[r²SCAN] amorphous InGaZnO4, O atom (bonded to 3 In; 2.74 Å from the defect) at an O vacancy holding one H (charge -1; as H on metal; the missing O was bonded to 2 In and 1 Ga; nearest metals Ga at 2.1 Å, Ga at 2.3 Å, In at 2.6 Å, In at 2.8 Å and In at 3.5 Å) (remark: not checked against measurements; a learned potential made the glass; it may ionize in a larger cell; metals trap two of the electrons, and in HSE06 such forms are almost never as stable as charge +1; without the cell's charged background, about 0.2 eV higher per unit of positive charge; with the core hole its sign may differ): ΔEB(O 1s, initial state) with respect to the pristine-film O average = -0.36 eV, O 1s binding energy shift in the initial-state approximation, relative to the same atom without the defect = 0.17 eV
[r²SCAN] amorphous In-Ga-Zn oxide (In:Ga:Zn = 2:1:1), O atom (of a hydroxyl; neighbours In at 2.13 Å (which has 5 O), In at 2.27 Å (6 O); H at 0.969 Å; 0.97 Å from the defect) at interstitial H (charge -1; as a hydroxyl; nearest metals In at 2.6 Å, In at 2.7 Å, Zn at 2.8 Å, Ga at 2.8 Å and Zn at 3.2 Å) (remark: not checked against measurements; a learned potential made the glass; it may ionize in a larger cell; metals trap two of the electrons, and in HSE06 such forms are almost never as stable as charge +1; without the cell's charged background, about 0.2 eV higher per unit of positive charge; with the core hole its sign may differ): ΔEB(O 1s, initial state) with respect to the pristine-film O average = 0.76 eV, O 1s binding energy shift in the initial-state approximation, relative to the same atom without the defect = 0.66 eV
[r²SCAN] amorphous In-Zn oxide (In:Zn = 1:3), O atom (bonded to 1 In and 3 Zn; 2.65 Å from the defect) at interstitial H (charge -1; as H on metal; nearest metals Zn at 1.7 Å, Zn at 1.8 Å, In at 2.7 Å, Zn at 2.7 Å and Zn at 2.9 Å) (remark: not checked against measurements; a learned potential made the glass; usually not the lowest form at this charge; without the cell's charged background, about 0.2 eV higher per unit of positive charge; with the core hole its sign may differ): ΔEB(O 1s, initial state) with respect to the pristine-film O average = 0.31 eV, O 1s binding energy shift in the initial-state approximation, relative to the same atom without the defect = 0.06 eV
[r²SCAN] amorphous In-Ga-Zn oxide (In:Ga:Zn = 4:2:3), O atom (bonded to 2 In and 2 Zn; 2.75 Å from the defect) at an O vacancy holding one H (charge -1; as H on metal; the missing O was bonded to 2 In and 1 Ga; nearest metals Ga at 1.7 Å, In at 2.1 Å, Zn at 2.7 Å, In at 3.4 Å and Zn at 3.5 Å) (remark: not checked against measurements; a learned potential made the glass; it may ionize in a larger cell; metals trap two of the electrons, and in HSE06 such forms are almost never as stable as charge +1; includes a lasting rearrangement of the glass; without the cell's charged background, about 0.2 eV higher per unit of positive charge; with the core hole its sign may differ): ΔEB(O 1s, initial state) with respect to the pristine-film O average = 0.20 eV, O 1s binding energy shift in the initial-state approximation, relative to the same atom without the defect = 0.26 eV
[r²SCAN] a-InGaZnO (In:Ga:Zn = 1:3:2), O atom (bonded to 1 In, 1 Ga and 1 Zn; 2.94 Å from the defect) at an O vacancy holding one H (charge -1; as H on metal; the missing O was bonded to 3 Ga; nearest metals Ga at 1.4 Å, In at 2.1 Å, Zn at 2.4 Å, Ga at 3.3 Å and Ga at 3.4 Å) (remark: not checked against measurements; a learned potential made the glass; metals trap two of the electrons, and in HSE06 such forms are almost never as stable as charge +1; without the cell's charged background, about 0.2 eV higher per unit of positive charge; with the core hole its sign may differ): ΔEB(O 1s, initial state) with respect to the pristine-film O average = -0.29 eV, O 1s binding energy shift in the initial-state approximation, relative to the same atom without the defect = -0.11 eV
[r²SCAN] amorphous In-Ga-Zn oxide (In:Ga:Zn = 3:1:2), O atom (bonded to 2 In and 2 Zn; 3.26 Å from the defect) at an O vacancy (charge 0; the missing O was bonded to 1 In, 1 Ga and 2 Zn; nearest metals Ga at 1.8 Å, Zn at 1.9 Å, Zn at 2.4 Å, In at 2.5 Å and In at 3.4 Å) (remark: not checked against measurements; a learned potential made the glass; with the core hole its sign may differ): ΔEB(O 1s, initial state) with respect to the pristine-film O average = 0.11 eV, O 1s binding energy shift in the initial-state approximation, relative to the same atom without the defect = 0.18 eV
[r²SCAN] amorphous In-Ga-Zn oxide (In:Ga:Zn = 1:3:6), O atom (bonded to 1 Ga and 3 Zn; to 1 Ga and 2 Zn without the defect; 3.56 Å from the defect) at an O vacancy holding two H (charge 0; as two H on metals; the missing O was bonded to 1 Ga and 3 Zn; nearest metals Zn at 2.0 Å, Zn at 2.1 Å, Ga at 2.6 Å, Zn at 2.8 Å and Zn at 3.3 Å) (remark: not checked against measurements; a learned potential made the glass; with the core hole its sign may differ): ΔEB(O 1s, initial state) with respect to the pristine-film O average = -0.14 eV, O 1s binding energy shift in the initial-state approximation, relative to the same atom without the defect = 0.02 eV
[r²SCAN] amorphous oxide of In and Ga in the atomic ratio 2:1, O atom (bonded to 3 In and 1 Ga; 3.05 Å from the defect) at an O vacancy holding one H (charge +1; as H on metal; the missing O was bonded to 3 In and 1 Ga; nearest metals In at 2.1 Å, Ga at 2.1 Å, In at 2.4 Å, In at 2.6 Å and In at 3.3 Å) (remark: not checked against measurements; a learned potential made the glass; without the cell's charged background, about 0.2 eV higher per unit of positive charge; with the core hole its sign may differ): ΔEB(O 1s, initial state) with respect to the pristine-film O average = 0.36 eV, O 1s binding energy shift in the initial-state approximation, relative to the same atom without the defect = 0.02 eV
[r²SCAN] amorphous oxide of In and Ga in the atomic ratio 1:1, O atom (bonded to 2 In and 1 Ga; 2.99 Å from the defect) at interstitial H (charge -1; as H on metal; nearest metals Ga at 1.7 Å, In at 2.0 Å, In at 2.7 Å, Ga at 3.0 Å and In at 3.6 Å) (remark: not checked against measurements; a learned potential made the glass; usually not the lowest form at this charge; without the cell's charged background, about 0.2 eV higher per unit of positive charge; with the core hole its sign may differ): ΔEB(O 1s, initial state) with respect to the pristine-film O average = -0.74 eV, O 1s binding energy shift in the initial-state approximation, relative to the same atom without the defect = -0.30 eV
[r²SCAN] a-InGaZnO (In:Ga:Zn = 10:1:1), O atom (bonded to 3 In and 1 Zn; 3.64 Å from the defect) at an O vacancy (charge 0; the missing O was bonded to 2 In and 1 Zn; nearest metals In at 1.7 Å, In at 1.9 Å, Zn at 2.1 Å, In at 3.4 Å and In at 3.5 Å) (remark: not checked against measurements; a learned potential made the glass; it may ionize in a larger cell; with the core hole its sign may differ): ΔEB(O 1s, initial state) with respect to the pristine-film O average = -0.50 eV, O 1s binding energy shift in the initial-state approximation, relative to the same atom without the defect = -0.20 eV
[r²SCAN] a-InGaZnO (In:Ga:Zn = 1:1:2), O atom (bonded to 1 In, 1 Ga and 2 Zn; 3.49 Å from the defect) at interstitial H (charge -1; as a hydroxyl; nearest metals Ga at 2.4 Å, In at 2.7 Å, In at 2.8 Å, Zn at 3.0 Å and In at 3.0 Å) (remark: not checked against measurements; a learned potential made the glass; it may ionize in a larger cell; metals trap two of the electrons, and in HSE06 such forms are almost never as stable as charge +1; includes a lasting rearrangement of the glass; without the cell's charged background, about 0.2 eV higher per unit of positive charge; with the core hole its sign may differ): ΔEB(O 1s, initial state) with respect to the pristine-film O average = -0.57 eV, O 1s binding energy shift in the initial-state approximation, relative to the same atom without the defect = -0.05 eV